r²SCAN run on intermetallic Hf3TiRh2 [P4mm], -2.25% biaxial strain parallel to (001), zero out-of-plane strain finished: DOS near EF (about ±0.2 eV) = 0.562 states/eV per atom, strain-induced change in total energy = 21.60 meV/atom, mean in-plane stress σ∥ (positive = tensile) = -9.153 GPa